Calculations on C on N's site next to Y on Al's site in wurtzite AlN [P63mc] (in its lowest form at each charge) with DD-r²SCAN (remark: the pair may not be bound; not checked against measurements) yield an Ω_rel for q = -1 with E_F at the valence-band maximum of 16.3 Å³, a relaxation volume in charge state -1 with the Fermi level at the conduction band minimum of 9.3 Å³, a biaxial strain coefficient of the formation energy ((001) plane, tensile strain positive) in charge state -1, Fermi energy at the valence-band maximum of -583 meV/% and a strain coefficient of the formation energy for uniaxial stress along [100], tension positive, charge state q = -1, E_F = VBM of -208 meV/%.

Calculations on the N–Ti complex (N_O–Ti_In) in bixbyite indium oxide [Ia-3, cubic] (charge +1, spin 1/2, on the In site with 6 O at a mean 2.19 Å, about C1 symmetry, nucleus: In with 6 O at 2.11 to 2.27 Å, 4.18 Å from the atom with the most spin) with r²SCAN on HSE06 geometries (remark: this charge is never the stable one; the isotropic part lacks core polarization) yield an isotropic part of the ¹¹⁵In hyperfine interaction of -16.0 MHz and an axial hyperfine parameter b for indium-115 (with A∥ = a + 2b) of 1.00 MHz.

With r²SCAN+rVV10, we obtain for the ligand transfer F* + TiCl4 → Cl* + TiFCl3, which hands Cl to a top Al atom (originally bonded to 3 O and 3 F; already with 1 Cl in place of as many F) on fluorinated α-Al2O3(0001) with 15.3×10¹⁴ F/cm² (periodic surface cell, 1.37 nm² in area) (remark: a surface atom is also pulled from its site; the product has a lower form) a reaction ZPE change, ΔZPE_rxn (separated products minus separated reactants) of -0.03 eV.

Calculations on the reaction Ta(CH3OH)N* → TaN* + CH3OH* on N-terminated ε-TaN(10-11) with harmonic transition-state theory on optB88-vdW//rev-vdW-DF2 (remark: the same calculation in rev-vdW-DF2 missed its lab check on barriers) yield a log10 of the forward rate coefficient in s⁻¹ at 200 °C of 2.5, a log10 of the forward rate coefficient in s⁻¹ at 300 °C of 4.3, a log10 of the forward rate coefficient in s⁻¹ at 400 °C of 5.5 and a lg(k_rev/s⁻¹) at 300 °C, site-normalised, unit coverages of 3.4.

Calculations on HBr* on Mo3Si(110) (Si-terminated) with 7.4 Br per nm² pre-adsorbed (slab area 1.35 × 10⁻¹⁴ cm² per cell) with RPBE//rev-vdW-DF2 (remark: the same calculation in rev-vdW-DF2 missed its lab check on clean surfaces) yield a ΔE_ads (negative for stable adsorption) of 0.06 eV.

With PBEsol, we obtain for Zn-doped rutile TiO2 (1 Zn on Ti sites and 1 on interstitial sites per 8 f.u.) (lowest-energy configuration found, relaxed to zero stress, space group P1, ideal rutile axes with a ≤ b, single domain at 0 K and constant strain) (remark: the same calculation in r2SCAN+rVV10 missed its lab check; functionals give different forms of the rutile cell; functionals disagree over twofold along one direction; functionals disagree on whether it's polar; the cell is polar, so this may be a frozen ferroelectric's response; undoped rutile TiO2 comes out much too soft) a mean zero-frequency dielectric permittivity ε(0) of 41.2, a static dielectric constant ε_0 in the a direction of 35.9, a b-axis static k value of 38.0 and a static permittivity parallel to the c axis of 49.7.

Calculations on Zr_Ru in Ru(10-11) (site depth 0.3 Å) with r²SCAN+rVV10 on rescaled rev-vdW-DF2 geometries (remark: the same calculation in rev-vdW-DF2 missed its lab check on pure metals) yield a Zr-for-Ru substitution energy vs. solid zirconium and ruthenium of -1.61 eV and an E_seg (vs. equivalent site 4.4 Å deep, negative when this site is preferred) of -1.16 eV.

With HSE06 on r²SCAN geometries, we obtain for a Zn atom (bonded to 4 O; 3.68 Å from the defect) at interstitial H (charge -1; as H on metal; nearest metals Zn at 1.6 Å, Zn at 1.7 Å, In at 2.8 Å, Zn at 2.8 Å and Zn at 3.3 Å) in amorphous In-Zn oxide (In:Zn = 1:2) (remark: such values missed their lab check; a learned potential made the glass; usually not the lowest form at this charge) a ⁶⁷Zn quadrupole coupling constant (C_Q) of -22.8 MHz.